* Sc3VN4 (P2/c): PBEsol+DMFT largest lasting magnetic moment of any d shell in the paramagnetic regime 1.074 μ_B, maximum equal-time d-shell moment 1.938 μ_B, QP mass enhancement 2.252
* CdPbSeTe (P4/nmm), at 4 GPa: DFT (r2SCAN) unit-cell edge length a 4.345 angstrom, length of lattice vector c 11.65 angstrom, density ρ 7.948 g/cm³, nearest-neighbor distance averaged over all atoms 2.756 angstrom, shortest Se–neighbor distance in the first coordination shell 2.633 angstrom, maximum distance from Se to its first-shell neighbors 3.072 angstrom
* monoclinic Co2NiCu (#11), uniaxial ε_[100] = +3%, ε⊥ = 0: DFT (PBEsol) net magnetic moment μ 0.94 μB/atom
* MgCd2Hg2Se5 (C2): PET-MAD-S 1.6 (machine-learned potential) enthalpy of formation -0.70 eV/atom
* trigonal CdZnTe2 (#156): hybrid DFT (HSE06) density ρ 5.601 g/cm³, nearest-neighbor distance averaged over all atoms 2.723 angstrom, unit-cell edge length a 4.475 angstrom, mean bond length between the Cd site and its 4 nearest neighbours 2.806 angstrom
* Ti2V4MoWGe4 (Cm), on the lattice of Ti2V4MoWSi4: BEEF-vdW near-Fermi-level density of states (DOS, window half-width ≈ 0.4 eV) 0.698 states/eV per atom
* tetragonal UFe4Si4 (#87), under biaxial strain of +2.4% in the (001) plane: DFT (r2SCAN) (remark: not the ground state; doubtful) strain energy Es 10.41 meV per atom, average in-plane normal stress (+ tensile, − compressive) 4.195 GPa
* monoclinic ZrMo2O8 (#12), uniaxially strained by +0.8% along [001]: rev-vdW-DF2 me* 1.01 m_0
* NiCo6Ge (P-6m2), -0.75% biaxial strain in the (0001) plane: PBEsol+DMFT largest lasting magnetic moment of any d shell in the paramagnetic regime 0.623 μ_B, maximum equal-time d-shell moment 1.543 μ_B, QP mass enhancement 2.010
* orthorhombic TaTiCo10 (#47): r²SCAN-L (remark: doubtful: it includes the strain energy of another functional's geometry) enthalpy of formation -0.10 eV/atom
* monoclinic Sn2SSe3 (#12), 39% unlike-species pairs, C2/m ordering: r²SCAN+D3(BJ)-ATM enthalpy of formation -0.36 eV/atom
* hexagonal Mo4InAlC2 (#187): hybrid DFT (HSE06) (remark: doubtful: it includes the strain energy of another functional's geometry) enthalpy of formation -0.10 eV/atom
* rhombohedral Ga4B3N7 (#146): MACE-MPA-0 (machine-learned potential) enthalpy of formation -0.60 eV/atom
* tetragonal TaPdHg2 (#123): hybrid DFT (HSE06) calculated energy gap 0.00 eV
* Mg3ZnAl2P2N8 (P1): DFT (r2SCAN) me* 0.37 m_0
* cubic Ge2SnTiO6 (#225): DFT (PBEsol) (remark: doubtful) mh* (harmonic average over directions) 1.363 m_0